Computed values

splitting of surface-bound SiBrI$_{2}$ into surface-bound SiI$_{2}$ and one bromine adatom on the molybdenum/silicon-terminated (110) face of tetragonal MoSi$_{2}$; rev-vdW-DF2; Br–Si distance in the transition state, breaking bond: 3.31 Å; ν‡ (magnitude of the imaginary frequency, fixed slab): 25 cm^-1; net QTAIM charge on the adsorbate in the transition state: -0.63 e; ZPVE correction to the forward barrier height: -0.01 eV